Simulation summary

| crystal | symmetry | method | formation energy [eV/atom] |
|---|---|---|---|
| Ti4Zr3VGe4 | #121 | DFT-PBEsol | -0.51 |
| Sc3In2AgSe8 | #160 | DFT-PBEsol | -1.09 |